With revTPSS, we obtain for the strontium zirconium nitride SrZrN2 (R-3m, no. 166) an atomic volume of 14.6 Å3/atom.
Calculations on ZrTa7Si8 (Amm2) with PET-OMat-S (machine-learned potential) yield a softest optical mode frequency at q = 0 (negative if unstable) of 48.15 cm-1.
With PET-OMat-S+D3(BJ) (machine-learned potential), we obtain for zincblende InP (F-43m, no. 216) a H_V (empirical estimate) of 4.536 GPa, a longitudinal sound velocity v_l (polycrystalline) of 4.686 km s⁻¹, a v_t (polycrystal) of 2.519 km s⁻¹ and a Debye temperature (elastic) of 284.2 K. When it is measured, the microindentation hardness is 435 kgf/mm², or 4.27 GPa, the longitudinal speed of sound is 4.99 km/s, the transverse speed of sound is 3.103 km/s (zincblende, 300 K, one of two shear modes) and the Debye temperature is 321 K (zincblende, 300 K).
Calculations on intermetallic CrFeNi2 (Pmmm, no. 47) ((001) plane strained biaxially by -0.8%) with GGA-PBE yield a magnetic moment per atom of 0.00 Bohr magnetons per atom.
With SevenNet-l3i5 (machine-learned potential), we obtain for intermetallic NiCu (P-6m2, no. 187) an energy relative to the P4/mmm phase of -9.82 meV/atom.
With MACE-MPA-0 (machine-learned potential), we obtain for cubic double perovskite GaO6SbSr2 an E_form of -2.37 eV atom⁻¹.
Calculations on Cd3Pb3Se2Te4 (P3m1, no. 156) with PBE+D3(BJ) (remark: doubtful: it includes the strain energy of another functional's geometry) yield an E_form of -0.32 eV atom⁻¹.
With MACE-MPA-0 (machine-learned potential), we obtain for the barium lead tin oxide BaPbSn2O6 (Amm2, no. 38) a G_H of 67.25 GPa and a Hill Young's modulus E_H of 169.0 GPa.
Calculations on As2Cl2NbY (P-6m2, no. 187) (keeping the BiNbAs2Cl2 lattice) with optB88-vdW yield a density of electronic states g(E) within roughly 0.2 eV on either side of the Fermi level of 0.765 states/eV per atom.
With r²SCAN, we obtain for AsBGaN (Pmn21, no. 31) an E_form of -0.34 eV atom⁻¹.
Calculations on the potassium lithium tantalum oxide KLiTa2O6 (R3, no. 146) (at 6 gigapascals) with HSE06@PBE yield a calculated band gap of 4.83 eV.
Calculations on the lithium niobium oxide Li2Nb4O11 (C2/m, no. 12) with r2SCAN+D3(BJ) (remark: doubtful) yield an orientationally averaged effective hole mass (harmonic average) of 2.375 mₑ.
Calculations on ordered Si0.5Ge0.25Sn0.25 (P3m1, no. 156) with GGA-PBE yield a density of electronic states g(E) within roughly 0.2 eV on either side of the Fermi level of 0.105 states/eV per atom.
Calculations on the lead titanium tin oxide Pb3Ti2SnO9 (P4mm, no. 99) ((100) plane strained biaxially by +2%) with GGA-PBEsol yield an E_strained − E_unstrained of 4.778 meV/atom and a mean biaxial stress (tension positive) of 3.063 GPa.
Calculations on sinoite (N2OSi2) (biaxially strained by +3.6% in the (010) plane, cell otherwise fixed) with GGA-PBEsol yield a mean nearest-neighbour (NN) spacing of 1.699 Å, a shortest O–neighbor distance in the first coordination shell of 1.660 Å and a longest O–neighbour distance in the first coordination sphere of 1.660 Å.
Calculations on SnPb3Se4 (Cmmm) (-0.75% biaxial strain in the (001) plane) with CHGNet 0.3.0 (machine-learned potential) yield an E_strained − E_unstrained of 0.240 meV/atom and a mean biaxial stress (tension positive) of -0.174 GPa.